CaIrO3 [Pnma], (001) surface, 5.3 Å film / DFT-LDA / N(E) within ~0.2 eV of EF 0.654 states/eV per atom
TiMo2Al2(100) surface [P4/mbm], 6.7 Å film / TM / N(E) within ~0.2 eV of EF 0.854 states/eV per atom
Cu2Zn3(100) surface [Fdd2], 8.7 Å film / GGA-PBEsol / N(E) within ~0.2 eV of EF 0.310 states/eV per atom
Ca2Ni3CuSi2(11-20) surface [P3m1], 6.0 Å film / HSE / N(E) within ~0.2 eV of EF 0.419 states/eV per atom